DFT results

* SnPb$_3$Cl$_4$I$_4$ in P1: r2SCAN+rVV10 hole mass (harmonic mean over directions) 2.027 m_e, highest zone-centre vibration of the computed cell 209.9 cm⁻¹, energy of mixing from PbClI and SnClI in the C2/m structure 0.930 meV/atom